Calculated properties

* gaseous (dimethylamino)silane (SiH3(NMe2)), Si atom (bonded to 3 H and N), in the isolated-molecule limit: all-electron r2SCAN ΔSCF on r2SCAN+rVV10 geometries Si 2p3/2 XPS peak shift in binding energy, referenced to Si with 4 bonded H neighbours in SiH4 vapour -0.44 eV
* diamond(111), with one H on each top C atom, Si atom (in C3H9Si; bonded to 3 C, and to C of the surface) of the adsorbed product of the step C-H* + SiMe3(NMe2) → C-SiMe3* + HNMe2, adsorption density 1.14 nm⁻²: r2SCAN ΔSCF on r2SCAN+rVV10 geometries (remark: not checked against measurements; the product may have lower forms) binding-energy shift ΔEB of the Si 2p3/2 level from that of Si bound to N and 3 C in gaseous (CH3)3SiN(CH3)2 -1.38 eV, initial-state Si 2p3/2 binding-energy shift referenced to Si with one N and 3 C neighbors in gas-phase (CH3)3SiN(CH3)2 0.26 eV, final-state effect on the Si 2p3/2 BE shift, referenced to Si bonded to N and 3 C in the gas-phase DMATMS molecule -1.64 eV